Calculations on YC (Cmcm) (on the lattice of YB) with MACE-MPA-0 (machine-learned potential) yield a lowest q = 0 optical phonon frequency ν_opt (minus sign if imaginary) of -477.6 cm^-1.
With vdW-DF-cx, we obtain for CoI3 (R-3) (at 1.5 GPa) a lowest q = 0 optical phonon frequency ν_opt (minus sign if imaginary) of 69.37 cm^-1.
With LDA, we obtain for Al5InN6 (P31m) an E_f of -1.5 eV atom⁻¹.
Calculations on Ga2Al2Sb3As (Pmm2) with PBEsol yield a speed of sound (shear waves, polycrystal) of 2.545 km/s and a θ_D^el of 279.6 K.
Calculations on TiPt5P (P4/mmm) (+0.75% shear strain between [110] and [001]) with LDA yield a calculated band-gap energy of 0.0 eV.
With AM05, we obtain for AgNiSn (P42/mmc) (remark: doubtful: it includes the strain energy of another functional's geometry) an E_f of -0.1 eV atom⁻¹.
With PBEsol, we obtain for GaCuAgSc (F-43m) a bulk elastic modulus of 112 GPa.
With GLLB-SC, we obtain for AlGaN2 (P3m1) (at 9 GPa) an average electron effective mass of 0.27 m0.
With mBEEF, we obtain for SrSiTeO6 (P-6c2) a V/N of 13 Å^3/atom.
With MS-PBEl, we obtain for BaCsSbBr6 (P312) an average electron effective mass of 1.63 m0.
Calculations on Sr5Se3STe (Cm) with PBEsol yield an E_f of -2.0 eV atom⁻¹.
Calculations on CuBaSi (P-6m2) with PBEsol yield a phonon-limited basal-plane resistivity at 300 K of 25.54 micro-ohm cm, a phonon-limited resistivity along the c axis at 300 K of 264.4 micro-ohm cm, an electron-phonon coupling strength λ of 0.533 and an electron mean free path (EMFP) at 300 K of 5.016 nm.
Calculations on V2B3 (Cmcm) (+2% uniaxial strain along [100]) with r2SCAN yield a lowest q = 0 optical phonon frequency ν_opt (minus sign if imaginary) of 184.7 cm^-1.
Calculations on Au2BaP2 (I4/mmm) with HSE06 yield a calculated band-gap energy of 0.0 eV.
With r2SCAN, we obtain for Ga3InP4 (R3m) (on the lattice of InGa3As4) (remark: without LO-TO splitting) an ω_max(Γ) of 337 cm^-1.
Calculations on Mo3W (Cmmm) with r2SCAN yield an E_f of 0.0 eV atom⁻¹.
With HSE06, we obtain for Cr2TiSiC4 (P3m1) (remark: without LO-TO splitting) an ω_max(Γ) of 788 cm^-1.
With r2SCAN, we obtain for PtRu7 (P-6m2) a DOS within ~0.2 eV of E_F of 0.830 states/eV per atom.
Calculations on Nb4TeSe (Imma) with SCAN+rVV10 yield a V/N of 21 Å^3/atom.
Calculations on zinc-blende SiGe (F-43m) (+1.2% uniaxial strain along [001]) with r2SCAN yield a V/N of 21 Å^3/atom.
With PET-MAD-S 1.6 (machine-learned potential), we obtain for AlZr2Mg (I4/mmm) an E_f of -0.2 eV atom⁻¹.
With PBEsol, we obtain for BiAlO3 (C2/m) an E_f of -2.1 eV atom⁻¹.
With HSE06, we obtain for LiIrS2 (R-3m) a calculated lowest direct band-gap energy E_dir of 2.300 eV.
Calculations on InKGe2O6 (C2/c) with PBEsol yield an E_f of -1.8 eV atom⁻¹.